{"compound": "MgAsPN₄", "space_group": "Cc, no. 9", "method": "DFT-r2SCAN", "low-frequency dielectric constant": 9.5}
{"compound": "Mg2SeTe", "space_group": "R-3m", "method": "DFT-PBEsol", "elastic-constant Debye temperature T_D [K]": 330.4}
{"compound": "MnFe₂Co₃", "space_group": "P4/mmm, no. 123", "system": "(110) plane strained biaxially by +2.4%, remaining dimensions unchanged", "method": "TM", "density of states N(E) averaged over approximately E_F ± 0.2 eV [states/eV per atom]": 0.245, "near-E_F spin polarization [%]": 49.27, "max. atomic spin moment m_s [Bohr magnetons]": 3.304}
{"compound": "RbInF₂Cl₂", "space_group": "P4/mmm, no. 123", "method": "DFT-r2SCAN", "hole conductivity effective mass (directional harmonic mean) [m₀]": 0.883, "optical transition energy (median) [eV]": 11.03}
{"compound": "Ga₂BP₃", "space_group": "P3m1, no. 156", "system": "uniaxial strain ε = +2.4% along [0001]", "method": "GW (G0W0 from HSE06)", "remark": "doubtful: the k-points may have missed a band edge, or a crossing of bands", "theoretical band gap [eV]": 1.75}
{"compound": "RhAl₃", "space_group": "Pm-3n, no. 223", "method": "PET-OMat-S (machine-learned potential)", "remark": "without LO-TO splitting", "maximum zone-center phonon frequency (no LO-TO splitting) [cm-1]": 564}
{"compound": "Ca₂ICl₃", "space_group": "Cm, no. 8", "method": "r2SCAN+rVV10", "formation energy [eV atom⁻¹]": -2.60}
{"compound": "Ba₂La₂Ag₂SeS₅", "space_group": "Cm, no. 8", "method": "SevenNet-0 (machine-learned potential)", "bulk modulus [GPa]": 46}